| formula | system | theory | remark | C_Q (e²qQ/h) of ¹⁷O [MHz] |
|---|---|---|---|---|
| low-density amorphous InGaZnO4 (4.75 g/cm³) | O atom (bonded to 2 Ga and 1 Zn; 3.63 Å from the defect) at interstitial H (charge -1; as a hydroxyl; nearest metals Zn at 2.6 Å, In at 2.7 Å, Ga at 2.7 Å, Zn at 2.8 Å and Ga at 2.9 Å) | LAK on r²SCAN geometries | such values missed their lab check; a learned potential made the glass; metals trap two of the electrons, and in HSE06 such forms are almost never as stable as charge +1; includes a lasting rearrangement of the glass; the sign means little, as η is near 1 | 3.94 |